Calculated properties

| compound | symmetry | case | method | heat of formation [eV per atom] |
|---|---|---|---|---|
| Sr₃Fe₃Nb₀.₈Sb₀.₂Si₂O₁₄ | P321 | disordered solid solution | r2SCAN+U | -2.75 |
| Pb₀.₄₉₁Ca₀.₅₀₉S | Fm3̄m | disordered solid solution | r2SCAN+rVV10 | -1.58 |
| spinel CuCr₂Se₄ | - | - | DFT-r2SCAN | -0.71 |
| Fe₀.₇₅Al₀.₂₅Pt₃ | Pm3̄m | disordered solid solution | DFT-r2SCAN | -0.40 |
| Mn0.75Hf0.25CoGe | Pnma | random alloy | DFT-r2SCAN | -0.30 |
| Cu₂GeSe₀.₇₃₃S₂.₂₆₇ | Imm2 | disordered solid solution | DFT-r2SCAN | -0.38 |
| SmNiO3 | Pnma | - | DFT-r2SCAN | -2.49 |
| HfZr4N5 | I4/m | - | DFT-r2SCAN | -1.93 |